Computed values

Compound  Space group  Case  Theory  Calculated min. direct gap [eV]
tetragonal silver mercury gallium sulfide AgHg2GaS4  I-42m  +2% biaxial strain parallel to (001)  r²SCAN+SOC  0.527